Calculated properties

| formula | space group | case | functional | remark | result |
|---|---|---|---|---|---|
| Si2CN4 | Aea2 | vanadium (V, which isn't a vacancy) on Si's site | r2SCAN with HSE06 band edges | the carriers may be the host's own; a charge may not be stable; this method missed its lab check | lowest stable charge state -2 e |
| O interstitial near the amorphous HfO2/amorphous Al2O3 interface | - | 5.8 Å into the amorphous HfO2 from interface 1, bonded to 3 Hf + 1 O at charge +2, bonded to 4 Hf at charge -2 | HISS | one site in one model; the same calculation in HSE06 missed its lab check | effective U for charge state +1 -0.41 eV |
| gaseous OEt | - | name: ethoxyl radical | binary-encounter-Bethe (BEB) theory on G0W0 levels//ωB97X-D3(BJ) | not checked against measurements; a structure keeps a stray imaginary mode | rate coefficient for ionization by electron impact (Maxwell–Boltzmann distribution, k_BT_e = 2 eV) 7.9e-17 m³/s; rate coefficient for ionization by electron impact (Maxwell–Boltzmann distribution, k_BT_e = 3 eV) 8.4e-16 m³/s; rate coefficient for ionization by electron impact (Maxwell–Boltzmann distribution, k_BT_e = 5 eV) 6.9e-15 m³/s; rate coefficient for ionization by electron impact (Maxwell–Boltzmann distribution, k_BT_e = 10 eV) 4.2e-14 m³/s |
| dangling bond on an As atom bonded to two Ga and one Al, close to the interface of As-terminated GaAs(001) with Al2O3 | - | 1.0 Å into the GaAs from interface 2, the lower As-terminated (001) face of GaAs against Al2O3, total charge 0, reaction: As-H + H′2 → As-H′ + HH′ | HISS + transition-state theory with a kT/h prefactor | one path at one site in one model; more than one step, with one saddle converged; not checked against measurements | log10 k_f (k_f in s⁻¹, ZPE-corrected) at 125 °C -6.7; log10 k_f (k_f in s⁻¹, ZPE-corrected) at 400 °C 1.6; log10 of the ZPE-corrected reverse rate constant in s⁻¹ at 125 °C -8.9; log10 of the ZPE-corrected reverse rate constant in s⁻¹ at 400 °C 0.2 |
| gaseous MoBr5 | - | name: molybdenum pentabromide | binary-encounter-Bethe (BEB) theory on G0W0 levels//ωB97X-D3(BJ) | not checked against measurements | rate coefficient for ionization by electron impact (Maxwell–Boltzmann distribution, k_BT_e = 2 eV) 1e-15 m³/s; rate coefficient for ionization by electron impact (Maxwell–Boltzmann distribution, k_BT_e = 3 eV) 8e-15 m³/s; rate coefficient for ionization by electron impact (Maxwell–Boltzmann distribution, k_BT_e = 5 eV) 4.8e-14 m³/s; rate coefficient for ionization by electron impact (Maxwell–Boltzmann distribution, k_BT_e = 10 eV) 2.2e-13 m³/s |
| atomic O adsorbate on the Pd(111) slab | - | the most weakly bound atom of an adsorbed layer of 10.1 O atoms/nm² (6 per cell), with the others left on the surface, most stable site | rev-vdW-DF2 | - | O height above the topmost atoms of the clean surface 1.19 Å; distance from the oxygen atom to its nearest palladium neighbor 2.00 Å; d(O–O) to the nearest other atom of the adlayer 2.76 Å; QTAIM charge of O -0.59 e |
| polar o-ZrO2 co-doped with cation-site Sc (6.25%) and anion-site Cl (3.12%) | - | stress-free, one quasi-random Zr30Sc2O62Cl2 cell | r2SCAN+rVV10 | not checked against measurements | unit-cell dimension a 5.296 Å; unit-cell parameter b 5.086 Å; c-axis lattice constant 5.106 Å |
| bare Ta(110) | - | ordered monolayer of the sulfonic acid C12H26O3S (R-SO3H → RSO3* + ½ H2, R = dodecyl), 5.21 molecules per nm², 2 per cell | r2SCAN+rVV10 on rev-vdW-DF2 geometries | not checked against measurements | per-molecule reaction energy ΔE_r (from the uncoated surface and gaseous reactant, ΔE_r < 0 favorable) -3.61 eV; work function of the unfunctionalized surface 5.00 eV |